DFT results

* polar o-ZrO2 co-doped on the cation sublattice with Y (6.25%) and Nb (6.25%), (001) film at -2% biaxial strain, one quasi-random Zr28Y2Nb2O64 cell, uniform polarization reversal with oxygen crossing the cation planes, through Pbcm: r2SCAN+rVV10 mean anion travel with respect to the cation sublattice 0.684 Å, effective charge of an anion over its travel -1.95 e
* wurtzite-structure Ga0.75Sc0.25N with 16.7% of its cation sites occupied by La, stress-free, one quasi-random Ga28Sc12La8N48 cell, uniform polarization reversal through the layered hexagonal structure: r2SCAN+rVV10 mean anion travel with respect to the cation sublattice 1.169 Å, effective charge of an anion over its travel -3.00 e
* ZrO2:Mg (Pca2₁, 3.12% cation-site substitution, 1.56% of O sites vacant for charge balance), (001) film at -2% biaxial strain, one quasi-random Zr31MgO63 cell, uniform polarization reversal with oxygen crossing the cation planes, through Pbcm: r2SCAN+rVV10 mean anion travel with respect to the cation sublattice 0.690 Å, effective charge of an anion over its travel -1.94 e
* wurtzite AlN with 8.33% Ca and 8.33% Si on the cation sublattice, stress-free, one quasi-random Al40Ca4Si4N48 cell, uniform polarization reversal through the layered hexagonal structure: r2SCAN+rVV10 mean anion travel with respect to the cation sublattice 1.195 Å, effective charge of an anion over its travel -2.98 e
* polar orthorhombic (Pca21) ZrO2 with Ce on 12.5% of the cation sites, with the dopants filling adjacent cation planes in turn, normal to the polar phase's a axis, stress-free, Zr28Ce4O64 cell, uniform polarization reversal with the polar and spacer layers swapping roles: r2SCAN+rVV10 mean anion travel with respect to the cation sublattice 0.560 Å, effective charge of an anion over its travel -1.95 e
* polar orthorhombic (Pca21) HfO2, (111) film at -2% biaxial strain, uniform polarization reversal with the polar and spacer layers swapping roles: r2SCAN+rVV10 mean anion travel with respect to the cation sublattice 0.597 Å, effective charge of an anion over its travel -1.96 e
* Hf0.5Zr0.5O2:Gd (Pca2₁, 6.25% cation-site substitution, 1.56% of O sites vacant for charge balance), (111) film at +1% biaxial strain, one quasi-random Hf15Zr15Gd2O63 cell, uniform polarization reversal with the polar and spacer layers swapping roles: r2SCAN+rVV10 mean anion travel with respect to the cation sublattice 0.509 Å, effective charge of an anion over its travel -1.96 e
* polar orthorhombic (Pca21) Hf0.5Zr0.5O2 with Si on 6.25% of the cation sites, (001) film at -3% biaxial strain, one quasi-random Hf15Zr15Si2O64 cell, uniform polarization reversal through the tetragonal structure: r2SCAN+rVV10 mean anion travel with respect to the cation sublattice 0.569 Å, effective charge of an anion over its travel -2.02 e
* wurtzite-structure GaN with 8.33% of its cation sites occupied by Er, stress-free, one quasi-random Ga44Er4N48 cell, uniform polarization reversal through the layered hexagonal structure: r2SCAN+rVV10 mean anion travel with respect to the cation sublattice 1.259 Å, effective charge of an anion over its travel -2.98 e
* polar orthorhombic (Pca21) Hf0.5Zr0.5O2 with Al on 6.25% of the cation sites and compensating vacancies on 1.56% of the O sites, (111) film at -2% biaxial strain, one quasi-random Hf15Zr15Al2O63 cell, uniform polarization reversal with oxygen crossing the cation planes, through Pbcm: r2SCAN+rVV10 (remark: the polar phase is strongly distorted) mean anion travel with respect to the cation sublattice 0.810 Å, effective charge of an anion over its travel -2.01 e
* ZrO2:Ni (Pca2₁, 9.38% cation-site substitution, 4.69% of O sites vacant for charge balance), stress-free, one quasi-random Zr29Ni3O61 cell, uniform polarization reversal with oxygen crossing the cation planes, through Pbcm: r2SCAN+rVV10 mean anion travel with respect to the cation sublattice 0.805 Å, effective charge of an anion over its travel -1.98 e
* polar orthorhombic (Pca21) ZrO2 with Si on 6.25% of the cation sites, (001) film at -3% biaxial strain, one quasi-random Zr30Si2O64 cell, uniform polarization reversal through the tetragonal structure: r2SCAN+rVV10 (remark: the tetragonal structure is distorted) mean anion travel with respect to the cation sublattice 0.578 Å, effective charge of an anion over its travel -2.03 e